Simulation summary

Al3Ga2InN6 in Cm
functional: r2SCAN+D3(BJ)
calculated maximum gap around the Fermi energy: 2.446 eV
calculated energy gap between occupied and unoccupied states: 2.446 eV

WSSe, neutral sulfur on the tungsten site in a sheet, 36-atom cell
functional: GFN1-xTB (tight binding)
remark: doubtful
calculated maximum gap around the Fermi energy: 0.651 eV

Ba3SnTi2O9 in Cmm2
functional: HSEsol
calculated maximum gap around the Fermi energy: 3.999 eV
calculated energy gap between occupied and unoccupied states: 3.999 eV

Al4Sb2AsP in P-42m, Mg substituting for Al, 1 in 16
functional: WC
calculated maximum gap around the Fermi energy: 0.344 eV
calculated energy gap between occupied and unoccupied states: 0.000 eV

Al6As5Sb in P3m1, neutral aluminum vacancy (site 4 of 6), 36-atom cell
functional: HSE06
calculated maximum gap around the Fermi energy: 0.807 eV
net magnetic moment of the simulation cell (spin only): 0.995 Bohr magnetons
largest on-site spin moment: 0.080 Bohr magnetons

ordered SnS1.5Se0.5 in P3m1, tin-site titanium (next to 6 S), under +1% of biaxial strain in the (0001) plane, 1 in 8
functional: HSE06
calculated maximum gap around the Fermi energy: 0.838 eV
calculated energy gap between occupied and unoccupied states: 0.838 eV

Sn2GeSeTe2 in P3m1
functional: HSE06
calculated maximum gap around the Fermi energy: 0.570 eV
calculated energy gap between occupied and unoccupied states: 0.570 eV

ordered InGa0.5Al0.5S3 in R3, neutral hydrogen in an interstitial position, 30-atom cell
functional: PBEsol
calculated maximum gap around the Fermi energy: 0.947 eV
calculated energy gap between occupied and unoccupied states: 0.000 eV

pre-perovskite PbTiO3 in I4/m, In substituting for Pb, 1 in 8
functional: PBE0
remark: doubtful
calculated maximum gap around the Fermi energy: 2.179 eV

Hf3ZrO8 in P-42m, neutral O vacancy (next to 1 Hf and 1 Zr), 48-atom cell
functional: HSE06@PBE
calculated maximum gap around the Fermi energy: 3.505 eV
calculated energy gap between occupied and unoccupied states: 2.181 eV

cubic barium tin oxide in Pm-3m, tin-site vanadium, 25% V
functional: PBE+U
calculated maximum gap around the Fermi energy: 1.847 eV
calculated energy gap between occupied and unoccupied states: 0.000 eV
observed: undoped BaSnO3 (perovskite, Pm-3m): band gap = 3.1 eV

Al4PbBaTe8 in P422
functional: PBE
calculated maximum gap around the Fermi energy: 1.534 eV
calculated energy gap between occupied and unoccupied states: 1.534 eV

ordered Sn0.5Si0.5C in P3m1, neutral interstitial carbon, 36-atom cell
functional: PBE
calculated maximum gap around the Fermi energy: 0.240 eV
calculated energy gap between occupied and unoccupied states: 0.240 eV

wurtzite zinc(II) oxide in P6_3mc, zinc-site manganese, 1 in 18
functional: PBEsol
calculated maximum gap around the Fermi energy: 0.432 eV
calculated energy gap between occupied and unoccupied states: 0.000 eV
observed: undoped ZnO (P63mc): band gap = 3.37 eV (300 K)

In2Ga3As5 in R3m
functional: r2SCAN
calculated maximum gap around the Fermi energy: 0.210 eV
calculated energy gap between occupied and unoccupied states: 0.210 eV
observed: Ga0.6In0.4As (alloy, F-43m): band gap = 0.9 eV (polycrystal, direct, n-type, extrapolated to 0 K, optical absorption)

hexagonal perovskite rubidium nickel trichloride, neutral rubidium vacancy, 30-atom cell
functional: HSE03
calculated maximum gap around the Fermi energy: 3.280 eV
calculated energy gap between occupied and unoccupied states: 0.000 eV
net magnetic moment of the simulation cell (spin only): 11 Bohr magnetons
largest on-site spin moment: 1.585 Bohr magnetons

ordered Sn0.25Ge0.25Si0.5O2 in Pm, silicon-site aluminum (site 1 of 2), 12.5% Al
functional: SCAN
calculated maximum gap around the Fermi energy: 3.061 eV
calculated energy gap between occupied and unoccupied states: 0.000 eV

ordered Sn0.5Ge0.5O2 in Cmmm, germanium-site silicon, 1 in 4
functional: HSE06@PBE
calculated maximum gap around the Fermi energy: 3.062 eV
calculated energy gap between occupied and unoccupied states: 3.062 eV

antifluorite dirubidium telluride in Fm-3m
functional: PBEsol
calculated maximum gap around the Fermi energy: 1.897 eV
calculated energy gap between occupied and unoccupied states: 1.897 eV
observed: Rb2Te (phase not stated): band gap = 3.3 eV

antimony tritelluride, tellurium-site arsenic (6-fold site) in a sheet, under -2% of biaxial strain in its plane, 8.33% As
functional: HSE03
calculated maximum gap around the Fermi energy: 0.810 eV
calculated energy gap between occupied and unoccupied states: 0.000 eV

tungstic oxide in Cmcm
functional: PBEsol
calculated maximum gap around the Fermi energy: 1.157 eV
calculated energy gap between occupied and unoccupied states: 1.157 eV
observed: WO3 (γ, monoclinic I): band gap = 2.6 eV (298 K)

HgNa4P2 in R-3m
functional: HSE06@PBE
calculated maximum gap around the Fermi energy: 1.594 eV
calculated energy gap between occupied and unoccupied states: 1.594 eV

ordered Ge0.375Si0.625 in Pm
functional: WC
calculated maximum gap around the Fermi energy: 0.311 eV
calculated energy gap between occupied and unoccupied states: 0.311 eV

ordered MgS0.25Se0.5Te0.25 in Cm
functional: HSE06@PBE
calculated maximum gap around the Fermi energy: 2.784 eV
calculated energy gap between occupied and unoccupied states: 2.784 eV